DFT results

CuAu6Zn3 (P21/m, no. 11) | DFT (r2SCAN) | resistivity times mean free path along worst axis 14.1 ×10⁻¹⁶ Ω m²
La2Zn3In3 (Pmmm) | DFT (r2SCAN) | interband ε2 (3 eV) 6.4 | interband ε2 (5 eV) 7.6
LiHgPuO5 (C2/c) | DFT (r2SCAN) | nearest neighbours (Pu–O) 1.81 Å | nearest neighbours (Li–O) 1.96 Å | nearest neighbours (Hg–O) 2.00 Å
ScHfPtCu (F-43m, no. 216) | DFT (r2SCAN) | electrons per atom (filled shells, Cu 3d) 9.7 | band centre from the Fermi level (filled shells, Cu 3d) -3.37 eV
KYCu2P2 (P-3m1, no. 164) | DFT (r2SCAN) | mean Bader basin volume (K) 21.0 Å³ | mean Bader basin volume (Y) 14.3 Å³ | mean Bader basin volume (Cu) 16.6 Å³ | mean Bader basin volume (P) 25.9 Å³
NaCa2SbCl8 (P2/m, no. 10) | r²SCAN+rVV10 | field gradient Vzz (Na) -0.51 ×10²¹ V/m² | field gradient's asymmetry (Na) 0.84 | quadrupole coupling size (Na) 1.29 MHz | highest NQR line (Na) 0.714 MHz | field gradient Vzz (Ca) -0.89 ×10²¹ V/m² | field gradient's asymmetry (Ca) 0.36
Ta2InC (P63/mmc, no. 194) | DFT (r2SCAN) | field gradient Vzz (Ta) 11.3 ×10²¹ V/m² | field gradient's asymmetry (Ta) 0.00 | quadrupole coupling size (Ta) 868 MHz | highest NQR line (Ta) 186 MHz | field gradient Vzz (In) -19.5 ×10²¹ V/m² | field gradient's asymmetry (In) 0.00
CsPaOSe2 (P21/m, no. 11) | r²SCAN+rVV10 | electron effective mass 43.00 electron masses
Li2LaAlO4 (I-42m) | DFT (r2SCAN) | computed least direct gap 5.47 eV
ZrTiCu2Sn4 (P4mm) | DFT (r2SCAN) | formation energy -0.2 eV per atom
Rb2UCl5 (Pnma, no. 62) | r²SCAN+U | distance to the next valence band of its spin 0.00 eV | distance to the valence top of the other spin 2.98 eV
C6H9NO5S (P21) | r²SCAN+rVV10 shifted to the HSE06 gap | onset of direct absorption at 1 per μm 4.94 eV | computed onset above band gap 0.03 eV | onset of direct absorption at 10 per μm 5.12 eV | direct absorption at 589 nm 0.00 per μm | efficiency of an ideal solar cell 0.5 μm thick by direct absorption 0.0 %
TaNb14Au (P4/mmm, no. 123) | DFT (r2SCAN) | states at the Fermi level per eV per atom of its element (Ta 5d) 0.80 | states at the Fermi level per eV per atom of its element (Nb 4d) 0.81 | states at the Fermi level per eV per atom of its element (Au 5d) 0.078
YZnAsO (R-3m) | DFT (r2SCAN) | field gradient Vzz (Y) -1.81 ×10²¹ V/m² | field gradient's asymmetry (Y) 0.00 | field gradient Vzz (Zn) 3.20 ×10²¹ V/m² | field gradient's asymmetry (Zn) 0.00 | quadrupole coupling size (Zn) 9.44 MHz | highest NQR line (Zn) 2.83 MHz
C9H8MnO6 (P21, no. 4) | r²SCAN+rVV10 | Neel temperature 10 K | mean field temperature 37 K | Curie Weiss temperature -37 K | magnon bandwidth 3.8 meV | fastest magnon speed 2.8 km/s
Rh5In2As (Pbam, no. 55) | DFT (r2SCAN) | resistivity times mean free path along worst axis 27.8 ×10⁻¹⁶ Ω m²